First-principles data

CaNb2IrPt in Fmm2 by r2SCAN (remark: doubtful: the cell and its end members may not have kept one structure) → energy of mixing from CaNb2Ir2 and CaNb2Pt2 in the I4/mmm structure -2.670 meV/atom
PtIr$_{3}$Nb$_{4}$Ca$_{2}$ in No. 38 by PBEsol (remark: doubtful: the cell and its end members may not have kept one structure) → energy of mixing from CaNb2Ir2 and CaNb2Pt2 in the I4/mmm structure -4.085 meV/atom